Simulation summary

We ran rev-vdW-DF2 on GaEt3 adsorbed on bare Co(0001) (coverage 1.19 per nm², intact) (remark: at best metastable, as a reacted form is lower in r2SCAN+rVV10) and found that its shortest Ga_ads–Co_surf bond distance is 2.54 Å.